Calculations on interstitial N at the coincidence interface of NiAl(110) with N-terminated wurtzite AlN(000-1) (most stable interstitial site, one solute atom per 0.93 nm², matched at 8:11 surface cells, rotated by 12.4°, AlN strained by 3.7% and -2.7%) with r2SCAN (remark: not checked against measurements; an idealized interface, with no sites tried inside the AlN) yield a segregation energy from the NiAl lattice interior, interstitial reference site (negative = stable segregation) of -2.21 eV.